First-principles data

* CoRh (space group P4/mmm): r2SCAN largest atomic moment 2.25 μB, magnetisation 1.39 T, size of the spin polarisation at Fermi level 54 %, lead of parallel spins over the best other order 87 meV per magnetic atom
* Mg4CdTe5 (space group I-4): DD-r2SCANH with spin-orbit coupling excess of the least direct gap over the band gap by DD-r2SCANH 0.00 eV
* KAuO2 (potassium aurate(III)) (space group Cmcm): r2SCAN+rVV10 shear modulus 18 GPa, Young's modulus 46 GPa
* TiVCl4 (space group P2/m): r2SCAN+U+rVV10 net magnetic moment 0.00 μB/atom
* KCoVO4 (space group I-4): r2SCAN+U lesser of the donor's d share of the valence edge and the acceptor's d share of the conduction edge 56 %
* TiP2Se3S3 (space group R3): r2SCAN volume 25.6 Å³/atom
* CrTiO3 (space group Cc): r2SCAN+U spin polarisation of a current along its best direction 0.0 %, largest altermagnetic splitting 0.00 eV, mean altermagnetic splitting 0.000 eV, lead of the best altermagnetic order over the best other -10.1 meV per magnetic atom
* RbSnCl3 (rubidium trichlorostannate) (space group Pnma): G0W0 with the Wannier-Mott model (from r2SCAN) energy of the lowest direct exciton by G0W0 and the Bethe-Salpeter equation 2.87 eV